Calculated properties

Formula, Space group, System, Theory, Remark, Enthalpy of formation [eV per atom]
Zr2CoZn, P4/mmm, -, HSE06, not the ground state; doubtful: the reference from which the result counts may be unsound, -0.1
Pb6GeSi5, P3m1, -, r2SCAN, -, 0.4
Al5N2P2As, I-4m2, -, revTPSS, doubtful: it includes the strain energy of another functional's geometry, -0.6
Fe2Ga, P-3m1, -, revTPSS, doubtful: it includes the strain energy of another functional's geometry, -0.2
Ru2As2TeSe, P-1, -, PBEsol, -, -0.4
ordered Hg0.5Mg0.5Se, Cmc21, -, PBEsol, -, -0.6
CaTa2O6, P4/mmm, -, WC, doubtful: it includes the strain energy of another functional's geometry, -3.0
Mg3RuPd2Ge3, P-62m, -, PET-OMAD-S (machine-learned potential), -, -0.5
ZrCo2Ga Heusler alloy, -, -, r2SCAN, -, -0.4
BaMg2LaFe, Imma, Imma atomic arrangement, PET-OMat-S (machine-learned potential), -, 0.1
AgCuIn2Te4, I-4, -, PET-OMat-S+D3(BJ) (machine-learned potential), -, -0.2
AgAuCdSiS4, I-4, -, MACE-MPA-0 (machine-learned potential), -, -0.4